Simulation summary

crystal; space group; system; method; remark; result
initially clean m-ZrO2(001) with 8.4 HCl/nm² adsorbed (rearranged structure); -; removal of one surface atom as ZrCl4(g), 1.07 nm² supercell; HSE06//r2SCAN+rVV10; "not checked against measurements; a rebuilt layer, which a real surface needn't reach; an upper bound"; minimum removal energy over the sites sampled, any ligands coming from the surface 0.94 eV
a shorted capacitor of polar (Pca21) HfO2 (001) between W(110) electrodes; -; 8 cation planes thick, bcc W strained to fit the film, abrupt single-domain model, polarization counted from cubic fluorite, with 1/2 H added for each outermost cation at its top interface, polarized toward the top interface, planes counted from the interface that the polarization points away from; r2SCAN+rVV10; not checked against measurements; "avg. cation Bader charge, cation plane no. 7 2.65 e; avg. cation Bader charge, cation plane no. 8 2.35 e"
aqueous [TiF6]²⁻/³⁻ couple; -; -; r2SCAN-D4/SMD//B3LYP-D4 with no outer waters and a literature proton hydration energy; "the same calculation in ωB97M-V/SMD missed its lab check; the method's mean absolute error on like measurements is 0.26 V"; standard electrode potential vs SHE -2.33 V
nitrogen-doped t-Hf0.5Zr0.5O2 (P42/nmc), anion-site dopant fraction 3.12%, compensating oxygen-vacancy fraction 1.56% of O sites; -; in-plane lattice fixed to the polar phase's (111) plane at -2% biaxial strain, most stable orientation of this phase, one Hf16Zr16O61N2 special quasirandom structure; r2SCAN+rVV10; -; "cell volume per cation 33.08 Å3; mean biaxial stress (tension positive) -2.8 GPa"
bare amorphous Al2O3; -; "surface Al atom (bonded to 3 O, and to Cl of the adsorbate; 0.1 Å below the adsorbate-free surface's top heavy atom) beside reacted SiMe3Cl (split into C3H9Si (on O) and Cl (on Al)), coverage 0.90 per nm²"; PBEsol ΔSCF on r2SCAN+rVV10 geometries; "its lab check passed, but had no case like this; one small patch, and a learned potential made the glass; other products may be lower"; aluminum 2p3/2 core-electron binding energy shift (ΔCEBE) from the same level in the substrate 0.05 eV
the reaction CH3CH2I* → CH2CH2I* + H* on Mo(110) precovered with 8.9 Cl per nm²; -; 1.12 nm² cell; r2SCAN+rVV10//rev-vdW-DF2; "the same calculation in rev-vdW-DF2 missed its lab check on clean surfaces' barriers; the layer rearranges into a higher form than its reference, and a lower one may exist; the barrier may be too high, as the path starts above the reactants' lowest state"; activation barrier for the back reaction starting from separately adsorbed products 0.59 eV
Ag; Fm-3m, no. 225; kink in the [011]-oriented step on the (100) surface, calculated on vicinal (29 -5 3) with 10.4 Å wide terraces and a kink–kink distance of 11.5 Å, no reconstruction; LDA on rescaled PBEsol geometries; "the same calculation in r2SCAN+rVV10 missed its lab check; not converged with the slab's thickness or the k-mesh"; estimated mean separation of thermally excited kinks (25 °C, independent-kink approximation) 11 nm
InGaZnO4 quenched into the amorphous state at 3 K ps⁻¹; -; O atom (neighbours Ga at 1.84 Å (which has 4 O), Ga at 1.88 Å (4 O), In at 2.09 Å (6 O)), pristine, quenched model 7, 1 eV broadening, energies calibrated against the measured ZnO peak; r2SCAN with a full core hole; "not checked against measurements; a learned potential made the glass"; "O K-edge XAS peak cross-section (1st of 3 peaks) 1.24 Mb; X-ray absorption cross-section σ at the 2nd of 3 O K-edge peaks 0.63 Mb; oxygen K-edge X-ray absorption cross section at peak 3 of 3 0.40 Mb"
non-crystalline ZnSnO3; -; reaction Sn-O + H2 → Sn-H + H-O of one molecule with one Sn-O bond, at one typical 2.09 Å bond of the attacked SnO6 unit, leaving O shared by 2 Sn and 1 Zn, its other bonds at 98° and 108° to this one; r2SCAN on r2SCAN+rVV10 geometries; "not checked against measurements; a learned potential made the glass; the search is unsure in glasses with a metal"; pre-reaction complex (PRC) formation energy from the free gas molecule and the empty glass host 0.92 eV
clean platinum (111) surface; -; ordered monolayer of the phosphonic acid C18H39O3P (R-PO(OH)2 → RPO3* + H2, R = octadecyl), 3.75 molecules per square nanometre, with 1 in the computational cell; rev-vdW-DF2; -; "number of gauche defects in the tails 0 per cell; average number of bonds formed with the substrate 3 per molecule; mean bonding distance between oxygen in the molecule and platinum in the surface 2.08 Å"
initially bare Ir(111), after adsorbing 3.9 O per nm²; -; 0.76 nm² cell; r2SCAN+rVV10; -; "avg. Bader partial charge prior to modification, surface Ir binding 1 added O -0.07 e; ⟨q_Bader⟩ after modification, surface Ir coordinated by 1 added O 0.22 e; d_bb(Ir–Ir), mean over intact back bonds, before modification, surface Ir bonded to 1 added O 2.699 Å; ⟨d(Ir–Ir)⟩ of the intact back bonds after modification for surface Ir bonded to 1 of the added O atoms 2.714 Å"
short-circuited CoSi2/o-ZrO2/CoSi2 heterostructure (polar Pca2_1 phase, Co-terminated electrodes, all layers (001)-oriented); -; t_FE = 8 cation layers, CoSi2 (fluorite type) strained to match the FE, single domain, abrupt electrode/FE interfaces, P = 0 for cubic fluorite; PBEsol on r2SCAN+rVV10 geometries; "the same calculation in r2SCAN+rVV10 missed its lab check; includes any change in the interface's bonding"; ferroelectric modulation of the electron barrier height (polarisation away from minus towards the electrode) -1.41 eV